{"compound": "AlLaSe2", "space_group": "P2_1/m", "method": "r²SCAN", "mean clamped-ion dielectric constant": 11.67, "mean long-wavelength refractive index": 3.416}
{"compound": "ordered Sn0.25Si0.75", "space_group": "Imm2", "method": "HSE06", "volume [Å3/atom]": 23.3}
{"compound": "ordered K0.25Rb0.75SrBi", "space_group": "I4mm", "method": "PBEsol+D3(BJ)", "remark": "doubtful: it includes the strain energy of another functional's geometry", "energy relative to the composition-weighted average of RbSrBi and KSrBi in their P4/nmm forms [meV/atom]": 0.650}
{"compound": "Sn2Pd2Ba", "space_group": "C2/m", "system": "+1.6% uniaxial deformation along [100]", "method": "PBEsol", "lowest zone-center optical phonon frequency (negative if imaginary) [1/cm]": 55.82}